Crystal; System; Method; Remark; Result
amorphous SiCN:H with a hydrogen content of 21 at.% (simulation cell Si46N32C26H28); reaction Si-H + H2O → Si-OH + H2 of one molecule with one Si-H bond, one representative site: d(Si–H) = 1.48 Å, attacked Si neighbors 1 H + 1 N + 2 C, leaving H neighbors 1 Si; r2SCAN+rVV10; "this method missed its lab check on reaction energies; the glass is a bond-switching model; this glass's gap and easiest reactions may be those of defects"; E(reacted glass) + E(gas-phase by-product) − E(pristine glass) − E(gas-phase reactant) -0.88 eV
dissociative electron attachment to gas-phase TaH2 yielding H⁻ and TaH; -; r2SCAN-D4//ωB97X-D3(BJ); "not checked against measurements; a ground state's spin is unsure"; 0 K thermochemical threshold energy 2.23 eV
gas-phase reaction BF → B + F; -; a collision-limit estimate on PBE0-D3(BJ); not checked against measurements; "upper limit of log10 k∞ (k∞ in s⁻¹) at 200 °C -66.1; upper limit of log10 k∞ (k∞ in s⁻¹) at 300 °C -51.7; upper limit of log10 k∞ (k∞ in s⁻¹) at 400 °C -41.6"
As substituting for Si at the coincidence interface of tetragonal WSi2(110) with Si-terminated 3C-SiC(111); one solute per 0.71 nm² of interface, lattice-matched at 4:9 surface cells with a 0.2° twist, mismatch strain of -1.7% and -2.5% taken up by SiC; RPBE; "the same calculation in r2SCAN missed its lab check; an idealized interface, with no sites tried inside the SiC"; free-surface minus interface segregation energy per solute atom (Rice-Wang, negative = embrittling), with the solute on the WSi2 fracture surface -0.12 eV